DFT results

Task: estimate the HSE03 result for ordered AlAs0.25Sb0.75 (#215).
Answer: calculated band gap 1.29 eV

Task: estimate the r²SCAN+D3(BJ) result for the (010) surface of InGaN2 (Cm) (5.0 Å film).
Answer: ionization potential 5.52 eV

Q: What does DFT (LDA) give for a (100)-oriented surface of O6 Pb2 Sn1 Ti1 (#87) (slab thickness = 11.4 Å)?
A: The ionization potential is 6.26 eV.

Task: estimate the DFT (LDA) result for a (001)-oriented surface of Mo1 Si6 W2 (#21) (slab thickness = 6.6 Å).
Answer: surface energy 2.40 J/m²

Task: estimate the PET-OMat-S (machine-learned potential) result for a neutral Al vacancy in In2AlSb3 (P3m1) (24-atom cell, from the pure elements).
Answer: formation energy 2.07 eV

Task: estimate the AM05 result for the (110) surface of zinc-blende SiGe (F-43m) (13.7 Å film, hydrogen-capped).
Answer: calculated band gap 0.95 eV
In experiments on Si0.5Ge0.5 (alloy, amorphous), the optical gap is 1.45 eV (film, hydrogenated a-Si,Ge:H, about 50 at.% Ge, glow discharge, Tauc plot).

Task: estimate the PET-OMAD-S+D3(BJ) (machine-learned potential) result for ordered In0.6Ga0.4As (#44).
Answer: elastic Debye temperature 252.9 K

Q: What does PET-OMAD-S (machine-learned potential) give for a (100)-oriented surface of Ge1 Si1 W1 (#107) (slab thickness = 8.2 Å)?
A: The surface energy is 2.43 J/m².

Task: estimate the RPBE result for a (111)-oriented surface of L12 MnNi3 (#221) (slab thickness = 4.1 Å).
Answer: density of states within about 0.2 eV of the Fermi level 1.112 states/eV per atom, spin polarisation near the Fermi level -63.27 % and largest spin moment on one atom 3.596 μB

Task: estimate the DFT-PBE result for a (110)-oriented surface of zinc-blende mercury(II) selenide (slab thickness = 6.7 Å).
Answer: ionization potential 5.35 eV
In experiments on HgSe (F-43m), the ionisation energy is 5.8 eV (photoelectric threshold).

Q: What does PET-MAD-S 1.6 (machine-learned potential) give for C3 Ge3 Si5 Sn1 (#6) (remark: doubtful: the cell and its end members may not have kept one structure)?
A: The energy of mixing from SnSi5Ge6 and SnSi5C6 in the Pm structure is 316.3 meV/atom.

Task: estimate the PBE+D3(BJ) result for Al1 B1 N2 (#8).
Answer: lattice constant a 9.361 Å, lattice constant b 2.809 Å, lattice constant c 8.103 Å and β of the conventional cell 115.4 °